Computed values

According to RPA@r2SCAN, TiGaB [P-6m2] (remark: doubtful: the cell and its end members may not have kept one structure) has a ΔH_mix relative to TiB2 (P6/mmm) and TiGa2 (P6/mmm) of 393.0 meV atom⁻¹.